Computed values

Calculations on the conversion of Al(iPr2AMD)(CH3)* to Al(CH3)* and iPr2AMD* on CoAl(110) with both Al and Co in the terminating layer (iPr-amd: N,N'-diisopropylacetamidinate) with r²SCAN+rVV10//rev-vdW-DF2 (remark: this method puts whole depositions too far uphill; the slab's lower magnetic state isn't used) yield a surface reaction energy ΔE, each adsorbate in its own cell of -0.29 eV. With r²SCAN+rVV10, we obtain for one tantalum atom on free-standing monolayer 1H-WSe2 with one tungsten vacancy (remark: not checked against measurements; the atom falls into the opening, which then holds it; leaving the opening costs more) an out-of-plane diffusion barrier across the sheet from the top side, from the landing site of 0.00 eV and an energy barrier for penetration through the sheet from below, measured from the landing site of 0.00 eV. With r²SCAN with HSE06 band edges, we obtain for Pt at an interstitial site in β-Ga2O3 (#12) (remark: a lower state may be missing; such peaks were too low in GaN) a luminescence band maximum for radiative capture of a hole by the defect with charge 0 of 1.38 eV. Calculations on P on the Si site complexed with a vacancy on the Si sublattice in quartz (O2Si) (#154) (charge 0, spin 1/2, about C1 symmetry, nucleus: Si with 4 O at 1.60 to 1.69 Å, 2.44 Å from the atom with the most spin) with DD-PBE0 on HSE06 geometries yield a net spin within the atom's Voronoi cell of 0.004 electrons. Calculations on the gas-phase bond fission of CH3CCl3 yielding CCl3CH2 + H (parent molecule: 1,1,1-trichloroethane) with PBE0-D3(BJ)//ωB97X-D3(BJ) (remark: not checked against measurements) yield a bond cleavage energy at 0 K of 4.22 eV. With r2SCAN, we obtain for S replacing Al at the coincidence heterointerface of NiAl(110) and the Si-terminated (111) face of 3C-SiC (preferred site, area per solute 1.16 nm², surface cell ratio 10:14, relative rotation 10.9°, residual SiC strain 1.4% / -0.6%) (remark: an idealized interface, with no sites tried inside the SiC) a distance from the S solute to the nearest Si atom of 2.18 Å, a distance from the S solute to the nearest Ni atom of 2.26 Å, a distance from the S solute to the nearest Al atom of 2.64 Å, a Q_Bader(S solute) of -1.15 e, a magnetic moment of the S solute (Hirshfeld) of 0.00 μB and a Voronoi atomic volume of segregated S of 14.2 Å^3. Calculations on a surface Ir atom (bonded to 9 Ir, and to N of the adsorbate; 1.0 Å below the adsorbate-free surface's top heavy atom; one of 2 alike) beside intact adsorbed Hf(NMe2)4 on Ir(111), with a quarter layer of O in fcc hollows (2×2) (coverage 0.98 per nm²) with r²SCAN ΔSCF on r²SCAN+rVV10 geometries (remark: its lab check passed, but had no case like this) yield a BE(Ir 4f7/2) relative to the Fermi edge with single-line experimental calibration of 60.46 eV, an Ir 4f7/2 relative binding energy (substrate line set to zero) of -0.35 eV, an initial-state component of the Ir 4f7/2 binding energy shift with respect to the substrate line of -0.46 eV and an Ir 4f7/2 core-level shift from the substrate line (final-state part only) of 0.11 eV. Calculations on a Ga atom (bonded to 4 O; 3.37 Å from the defect) at interstitial H (charge -1; as H on metal; nearest metals In at 1.9 Å, Zn at 1.9 Å, In at 2.3 Å, Ga at 3.1 Å and In at 3.3 Å) in amorphous InGaZnO4 of low density (4.75 g/cm³) with r2SCAN (remark: such values missed their lab check; a learned potential made the glass; usually not the lowest form at this charge; includes a lasting rearrangement of the glass) yield a ⁷¹Ga QCC (C_Q) of 18.8 MHz and an EFG asymmetry parameter η of 0.84. Calculations on an isolated pair of neutral Kr and Ba atoms (lowest electronic state found, head-on collision, by centre-of-mass energy) with scalar-relativistic PBE0 (remark: not checked against measurements) yield a closest-approach distance at 1000 eV of 0.697 Å and a closest-approach distance at 3000 eV of 0.4901 Å. With r²SCAN+rVV10, we obtain for TiCl4 adsorbed on hydroxylated rutile SnO2(110), with 4.7 terminal OH and 4.7 bridging OH per nm² (intact molecule, surface coverage 0.78 nm^-2) a surface deformation energy of 1.53 eV, an adsorbate deformation energy of 2.09 eV, an adsorbate-surface interaction energy relative to the deformed fragments of -4.65 eV, a nonlocal vdW term of the adsorption energy of -0.44 eV, a zero-point energy change upon adsorption (ΔZPE) of 0.02 eV and a highest harmonic vibrational frequency of the adsorbate of 419 cm^-1. With optB88-vdW//rev-vdW-DF2, we obtain for CH3N(C)CCHN(CH2)CH2* → CH2N(CH2)CHC* + CH3NC* on Ni-terminated δ-Ni2Si(100) (b < a < c) (remark: the same calculation in rev-vdW-DF2 missed its lab check) an ETS − EIS, with the adsorbed reactant as initial state of 0.96 eV. With B2GP-PLYP-D3(BJ)//ωB97X-D3(BJ), we obtain for the gas-phase dissociative ionization e⁻ + SiH2(OMe)2 → SiH(OMe)2 + H⁺ + 2 e⁻ (remark: not checked against measurements) a 0 K thermochemical limit for the reaction of 17.52 eV. With CCSD(T)//ωB97X-D3(BJ), we obtain for dissociative electron attachment to gas-phase WH2 yielding WH⁻ + H (remark: not checked against measurements) a 0 K thermochemical limit for the reaction of 1.80 eV. Calculations on the gas-phase dissociative ionization e⁻ + AlH(OH)2 → AlH(OH)⁺ + OH + 2 e⁻ with r²SCAN-D4//ωB97X-D3(BJ) (remark: not checked against measurements) yield a 0 K thermochemical limit for the reaction of 12.57 eV. Calculations on gaseous GeFI2 (name: fluorodiiodogermyl radical) with ωB97M-V//ωB97X-D3(BJ) (remark: not checked against measurements; probably a little low, as the bonds to iodine come out too short) yield a vertical electron affinity EA_v of 2.99 eV and an anion vertical electron detachment energy (VEDE) of 4.09 eV. Calculations on a single gas-phase pair of neutral Mg and K atoms (most stable electronic state found, E = 0 for the dissociated atoms) with scalar-relativistic CCSD(T) (remark: not checked against measurements) yield an E_int at R = 2.6 Å of 1.073 eV, an E_int at R = 2.8 Å of 0.625 eV, an E_int at R = 3 Å of 0.330 eV, an E_int at R = 3.25 Å of 0.113 eV and an E_int at R = 3.5 Å of 0.004 eV. With LDA, we obtain for P6_3mc GaN (film orientation (0001), biaxial strain -2%, switching path: uniform, via layered hexagonal) (remark: not checked against measurements) a polarization switching barrier of 710.8 meV per formula unit. With RPBE, we obtain for Nb(110) an electron work function of 4.35 eV. With HSE06-D3(BJ)//r²SCAN+rVV10, we obtain for the reaction O-H* + Hf(NMe2)4 → O-Hf(NMe2)3* + HNMe2 (Hf(NMe2)4 = tetrakis(dimethylamido)hafnium) at a full inhibitor layer of ethanol (bound by EtOH + OH* → C2H5O* + H2O; 5.9 per nm²), less one molecule per cell, on amorphous HfO2 surface bearing 6.7 OH groups per nm² (A = 1.19 nm² per cell) (remark: not checked against measurements; an unconfirmed saddle; one patch of a glass that a learned potential made) an energy of the transition state with respect to the separated reactants of 0.08 eV, a surface reaction barrier starting from the adsorbed state of 1.02 eV and an increase in TS energy caused by the inhibitor, relative to the uninhibited surface, each at its best site of 2.13 eV. Calculations on Ag (#225) (sheared along [11-2] on (111), cell otherwise free to relax) with PBEsol yield a shear stress based on instantaneous area at a shear strain γ of 1.4% of 0.30 GPa, a shear stress based on instantaneous area at a shear strain γ of 3.5% of 0.68 GPa, a shear stress based on instantaneous area at a shear strain γ of 7% of 1.17 GPa, a shear stress based on instantaneous area at a shear strain γ of 10.5% of 1.44 GPa, a shear stress based on instantaneous area at a shear strain γ of 12.2% of 1.49 GPa and a shear stress based on instantaneous area at a shear strain γ of 14% of 1.51 GPa. Calculations on [MoCl6]− in water (spin-1/2 octahedral complex) with ωB97M-V/SMD//B3LYP-D4 with no outer waters yield an intrinsic atomic orbital partial charge on molybdenum of 1.25 e, a mean IAO ligand charge ⟨q(Cl)⟩ of -0.38 e and an integrated spin density on Mo of 0.91. Calculations on a single gas-phase pair of neutral Mn and Cs atoms (lowest-energy electronic solution found, interaction potential in units of the bare nucleus–nucleus Coulomb energy) with scalar-relativistic r²SCAN (remark: not checked against measurements) yield a ratio of the interatomic potential to the unscreened nuclear Coulomb repulsion at 0.3 Å of 0.129, a ratio of the interatomic potential to the unscreened nuclear Coulomb repulsion at 0.35 Å of 0.102, a ratio of the interatomic potential to the unscreened nuclear Coulomb repulsion at 0.4 Å of 0.0816, a ratio of the interatomic potential to the unscreened nuclear Coulomb repulsion at 0.45 Å of 0.0659, a ratio of the interatomic potential to the unscreened nuclear Coulomb repulsion at 0.5 Å of 0.0525 and a ratio of the interatomic potential to the unscreened nuclear Coulomb repulsion at 0.6 Å of 0.0340. Calculations on the reaction Y(NMe2)2* + F* + Ga(NMe2)3(g) → Y(NMe2)3* + GaF(NMe2)2(g) at a top Y atom (originally bonded to 8 F) on YF3 (010) surface (surface area of 1.66 nm² per cell) with ωB97M-V//r²SCAN+rVV10 (remark: not checked against measurements; a state may be metastable) yield a reaction energy ΔE for taking up the ligand of 2.75 eV. Calculations on δ-Ga3Ni5 (a < b setting) with RPBE (remark: not checked against measurements) yield a Fermi surface area (both spin channels included) of 22.8 Å⁻², a mean Fermi velocity vF of 4.01 ×10⁵ m/s and a N(EF) of 0.550 states/(eV atom).